{"compound": "orthorhombic InWO4", "space_group": "Cmmm, orthorhombic", "method": "mBEEF", "theoretical VBM–CBM gap [eV]": 0.00}
{"compound": "monoclinic LaGaSe2", "space_group": "Pm, monoclinic", "method": "DFT (PBEsol)", "a-axis length [Å]": 4.134, "cell parameter along the b axis [Å]": 4.234, "lattice constant c [Å]": 5.810, "mass density [g/cm³]": 6.375, "mean nearest-neighbour (NN) spacing [Å]": 2.673, "angle between the a and c axes of the conventional cell [deg]": 110.2}
{"compound": "MnCo3B2", "space_group": "Fmm2", "method": "r2SCAN+rVV10", "V/N [Å³ per atom]": 8.8}
{"compound": "tetragonal BaSe2S", "space_group": "P-42_1m, tetragonal", "system": "[100] axis strained uniaxially by -3%", "method": "HSE06 hybrid DFT", "theoretical minimum direct energy gap [eV]": 1.846, "strain energy Es [meV atom⁻¹]": 2.447, "uniaxial stress σ (positive in tension) [GPa]": -0.942}
{"compound": "tetragonal CaMgPH", "space_group": "P4/nmm, tetragonal", "method": "LDA+SOC", "direction-averaged hole mass mh (harmonic mean) [m0]": 0.841, "Voigt–Reuss–Hill shear modulus [GPa]": 34.74, "Young's modulus (Voigt–Reuss–Hill average) [GPa]": 85.24, "elastic constant C11 [GPa]": 131.6, "elastic constant C12 [GPa]": 16.40}
{"compound": "monoclinic SnO2", "space_group": "Cc, monoclinic", "method": "r2SCAN meta-GGA", "ε∞ (isotropic average)": 2.761, "mean long-wavelength refractive index": 1.662, "experiment": "SnO2 (P42/mnm): refractive index 2.09 (at 589 nm); SnO2 (rutile, P42/mnm): electronic permittivity 3.9"}
{"compound": "tetragonal BeAg2SiTe4", "space_group": "I-42m, tetragonal", "method": "DFT (PBEsol)", "Voigt–Reuss–Hill shear modulus [GPa]": 18.17, "Young's modulus (Voigt–Reuss–Hill average) [GPa]": 48.88, "elastic constant C11 [GPa]": 63.84, "elastic constant C12 [GPa]": 44.80, "elastic constant C13 [GPa]": 45.02, "elastic constant C33 [GPa]": 78.31}
{"compound": "2H-NbSe2", "space_group": "P6_3/mmc, hexagonal", "system": "+4.5% shear, axes [1-100] and [0001]", "method": "r2SCAN meta-GGA", "average DOS within approximately ±0.2 eV of the Fermi level [states/eV per atom]": 0.925}